* PbFCl-type SrIF: r2SCAN meta-GGA volume 28 Å³/atom
* YbCuSb (P63/mmc): r2SCAN meta-GGA volume 22 Å³/atom